Computed values

Pt3TeS4Se, neutral Te-on-Se antisite in a sheet, 36-atom cell by HISS => calculated widest gap near the Fermi level 2.396 eV, calculated gap between filled and empty levels 2.396 eV